Within r²SCAN, the CaAg2Si2(112) surface [I4/mmm] is found to have a work function of 4.23 eV. Within r²SCAN, the IrPtSb3(2-1-13) surface [R-3] is found to have a work function of 4.56 eV. the FePd4(001) surface [I4/m] was studied in r²SCAN, where its work function equals 4.72 eV. Within r2SCAN+D4, the Hf2Al4C5(0001) surface [R-3m] is found to have a work function of 4.14 eV. Within GGA-PBEsol, the V3W(40-41) surface [R-3m] is found to have a work function of 3.95 eV. Within r²SCAN, the germanium monoarsenide(110) surface [Pbam] is found to have a work function of 4.95 eV. The (0001) surface of Pd3Pb2S2 [R-3m] was studied in r²SCAN, where its work function equals 4.57 eV. Within r²SCAN, the Ca3InO(110) surface [Pm-3m] is found to have a work function of 2.48 eV. the ErScZr2Ru4(312) surface [P4/mmm] was studied in r²SCAN, where its work function equals 3.48 eV. the ScZr4Os5(100) surface [C2/m] was studied in r²SCAN, where its work function equals 3.26 eV. Within r²SCAN, the (010) surface of IrSiP [Pmn21] is found to have a work function of 5.46 eV. Within r²SCAN, the SrAlSi(11-22) surface [P-6m2] is found to have a work function of 3.51 eV. the SrCaF(203) surface [P4/nmm] was studied in r²SCAN, where its work function equals 2.72 eV. Within r²SCAN, the nickel digermanide(110) surface [Fm-3m] (spin polarisation off) is found to have a work function of 4.67 eV. Within r²SCAN, the TaAlSi(110) surface [Fdd2] is found to have a work function of 4.44 eV. Within r2SCAN+rVV10, the CsIn2Sb2(105) surface [Immm] is found to have a work function of 3.24 eV.